Computed values

[LAK] rock-salt SiC: electronic density of states near the Fermi level (within about 0.2 eV) = 0.090 states/eV per atom